When La4CoZn [F-43m, No. 216] is calculated with r²SCAN, the La 5d electron count per atom (filled states) is 2.4, the centre of gravity of the occupied La 5d states with respect to the Fermi energy is -1.37 eV, the La 4f electron count per atom (filled states) is 0.2, the centre of gravity of the occupied La 4f states with respect to the Fermi energy is -1.09 eV, the Co 3d electron count per atom (filled states) is 7.9 and the centre of gravity of the occupied Co 3d states with respect to the Fermi energy is -1.57 eV.
When AlSb2Te2BrCl4 [C2/c, No. 15] is calculated with r²SCAN+rVV10, the Te 5p electron count per atom (filled states) is 4.0, the centroid of the occupied Te 5p PDOS (E_VBM = 0) is -2.46 eV, the Br 4p electron count per atom (filled states) is 5.4, the centroid of the occupied Br 4p PDOS (E_VBM = 0) is -2.46 eV, the Cl 3p electron count per atom (filled states) is 5.5 and the centroid of the occupied Cl 3p PDOS (E_VBM = 0) is -2.87 eV.
We ran r²SCAN on Pt7SnP2 [I4/mmm] and found that its P 3p electron count per atom (filled states) is 3.5 and its centre of gravity of the occupied P 3p states with respect to the Fermi energy is -6.67 eV.
When La2Zn5Sn [Cmcm, No. 63] is calculated with r²SCAN, the Sn 5s electron count per atom (filled states) is 1.4, the centre of gravity of the occupied Sn 5s states with respect to the Fermi energy is -7.42 eV, the Sn 5p electron count per atom (filled states) is 3.4 and the centre of gravity of the occupied Sn 5p states with respect to the Fermi energy is -2.05 eV.